- Ag2HfCl6, Zn substituting for Ag in a sheet, 1 in 8: HISS IP 4.3 eV